First-principles data

GeSi2O6 [C2]; HSE; calculated band gap 6.8 eV
Bi2(SO4)3 [C2/c, monoclinic]; r2SCAN+rVV10; B0 51 GPa
Ba2Cd3Bi4 [Cmce, orthorhombic]; r²SCAN; B0 38 GPa
TiW3 [Immm, orthorhombic]; r²SCAN; average energy of a set of vacancies 3.27 eV
PdSe2 (100) surface [Pa-3, cubic]; RPA, on RPBE's structures; hydrogen adsorption energy in the random phase approximation 0.47 eV
La2(CN2)NCl [Cmmm]; r2SCAN+rVV10; crystallographic density Dx 4.84 g/cm³; energy relative to competing phases -94 meV/atom; cohesive energy 6.20 eV atom⁻¹
α-MnS [Fm-3m], (100) surface; r2SCAN+rVV10; VBM depth below vacuum 4.9 eV
NiV2S4 [P-3m1, trigonal]; r2SCAN+rVV10; exfoliation energy excluding the vdW contribution 5.4 meV/Å^2
Zr2GaC [P6_3/mmc, hexagonal], N at infinite dilution; r²SCAN; E_sol(N_C) -3.47 eV; heat of solution of nitrogen on the carbon sublattice at the solubility limit 0.14 eV; volume change per N atom substituting for C -2.7 Å^3
BaHf7AsO16 [P1, triclinic]; r2SCAN0; volume per atom 13 Å^3/atom
CuAu8 (110) surface [I4/mmm, tetragonal]; r²SCAN; surface energy per unit area 1.0 J/m²
LaNi2Si [Cmcm, orthorhombic]; r²SCAN; magnetic moment 0.0 μ_B/atom